DFT results

Sc2Fe2Ir4B (P4/mmm) by r2SCAN → V/N 14 Å³ per atom